First-principles data

r2SCAN run on BaMn2PSb (space group #107), antiferromagnetic order between adjacent (001) planes (remark: doubtful: it includes the strain energy of another functional's geometry) finished: total energy relative to the ferromagnetically initialized calculation = 14.91 meV per Mn atom
r2SCAN+rVV10 run on MnSnS3 (space group P21/m), spins alternating (010) planes (remark: doubtful: it includes the strain energy of another functional's geometry) finished: total energy relative to the ferromagnetically initialized calculation = -34.20 meV per Mn atom
r2SCAN run on Y2Mn2CSi2 (space group C2/m), no spin (remark: doubtful: it includes the strain energy of another functional's geometry) finished: total energy relative to the ferromagnetically initialized calculation = 133.3 meV per Mn atom
PBEsol run on MnPd8 (space group #139), antiferromagnetic order between adjacent (110) planes (remark: doubtful) finished: total energy relative to the ferromagnetically initialized calculation = -9.71 meV per Mn atom
LDA run on Mn3Al2B2 (space group #65), nonmagnetic calculation (remark: doubtful: it includes the strain energy of another functional's geometry) finished: total energy relative to the ferromagnetically initialized calculation = 17.46 meV per Mn atom
HSE06 run on MnPdPtO6 (space group #163), nonmagnetic calculation (remark: doubtful: it includes the strain energy of another functional's geometry) finished: total energy relative to the ferromagnetically initialized calculation = 3220 meV per Mn atom
SOGGA11 run on Sr2LaMn2O7 (space group #107), nonmagnetic calculation (remark: doubtful: it includes the strain energy of another functional's geometry) finished: total energy relative to the ferromagnetically initialized calculation = 911.4 meV per Mn atom
PBEsol+SOC run on Mn3GeSn2 (space group #191), nonmagnetic calculation (remark: doubtful: it includes the strain energy of another functional's geometry) finished: total energy relative to the ferromagnetically initialized calculation = 234.5 meV per Mn atom
WC run on MnHg3Se4 (space group P-43m), spins alternating (001) planes (remark: doubtful: it includes the strain energy of another functional's geometry) finished: total energy relative to the ferromagnetically initialized calculation = -24.91 meV per Mn atom
r2SCAN run on KMnBiCl6 (space group #149), nonmagnetic calculation finished: total energy relative to the ferromagnetically initialized calculation = 3601 meV per Mn atom
LDA+U run on Ba2MnB2O6 (space group #12), nonmagnetic calculation (remark: doubtful: it includes the strain energy of another functional's geometry) finished: total energy relative to the ferromagnetically initialized calculation = 3762 meV per Mn atom
BLYP run on Ca2MnSe3 (space group #63), nonmagnetic calculation (remark: doubtful: it includes the strain energy of another functional's geometry) finished: total energy relative to the ferromagnetically initialized calculation = 2002 meV per Mn atom